Calculations on diffusion of the Si vacancy along the coincidence interface of tetragonal MoSi2(110) with Ti-terminated TiN(111) (matched at 4:9 surface cells, rotated by 0.1°, TiN strained by 0.9% and 0.6%) with RPBE (remark: the same calculation in r2SCAN missed its lab check; an idealized interface) yield a segregation energy referenced to the identical defect in bulk MoSi₂ (negative values favor segregation) of -1.32 eV.
Calculations on diffusion of the Si vacancy along the coincidence interface of tetragonal MoSi2(110) with two sheets of graphene (matched at 4:13 surface cells, rotated by 13.9°, graphene strained by 2.1% and 1.8%) with RPBE+D4 (remark: the same calculation in r2SCAN missed its lab check; an idealized interface) yield a segregation energy referenced to the identical defect in bulk MoSi₂ (negative values favor segregation) of -2.12 eV.
Calculations on diffusion of the Si vacancy along the (211) twin boundary in C11b MoSi2 with RPBE (remark: not checked against measurements) yield a segregation energy referenced to the identical defect in bulk MoSi₂ (negative values favor segregation) of -1.16 eV.
Calculations on diffusion of the Mo vacancy along the coincidence interface of tetragonal MoSi2(110) with bcc Ta(110) (matched at 3:7 surface cells, rotated by 24.7°, Ta strained by 1.4% and -3.1%) with r2SCAN meta-GGA (remark: this method missed its lab check; an idealized interface) yield a segregation energy referenced to the identical defect in bulk MoSi₂ (negative values favor segregation) of -1.22 eV.